DFT results

Compound; Space group; Case; Theory; Remark; Result
MgPtPdSn; Pmmm; -; DFT (PBEsol); without LO-TO splitting; highest phonon wavenumber at q = 0 (without LO–TO splitting) 262 1/cm
Si3Se4; Pbam, no. 55; -; vdW-DF3-opt1; doubtful: it relaxed to a cell whose proportions differ from the given one's by over 8%; lowest Γ-point phonon frequency excluding acoustic modes (imaginary reported as negative) 42.25 1/cm
Mg3SrGe2; Pn-3m, no. 224; -; DFT (PBEsol); -; "transverse elastic wave velocity in the polycrystal 2.233 km s⁻¹; Debye temperature from elastic constants 251.7 K"
SrSnF6; Fm-3m; -; DFT-LDA; -; calculated lowest direct bandgap 5.522 eV
Al2GaN3; P6_3mc, no. 186; -1% biaxial strain in the (0001) plane; PET-OMat-S (machine-learned potential); -; V/N 11 Å³ per atom
fergusonite yttrium niobate; -; -; DFT (PBEsol); -; Debye temperature from elastic constants 505.7 K
LaIr; P63/mmc; -; DFT (PBEsol); without LO-TO splitting; highest phonon wavenumber at q = 0 (without LO–TO splitting) 154 1/cm
CaSr3S2O2; Cmmm, no. 65; -; AM05; -; electron band mass 0.42 mₑ
SnTiS3Se; C2/m, no. 12; -; rSCAN; -; DOS near EF (about ±0.4 eV) 0.157 states/eV per atom
β-mercury sulfide; F-43m, no. 216; +1.2% shear strain between [110] and [001]; Stillinger-Weber (force field); -; "ΔE vs. the undeformed cell 0.336 meV/atom; shear stress component 0.346 GPa"
Mg2CdS3; Cc, no. 9; -; DFT-LDA; doubtful: it includes the strain energy of another functional's geometry; ΔEf -1.2 eV per atom
CoFe3MnSc; R3m, no. 160; -; MACE-MPA-0 (machine-learned potential); -; "transverse elastic wave velocity in the polycrystal 3.014 km s⁻¹; Debye temperature from elastic constants 420.8 K"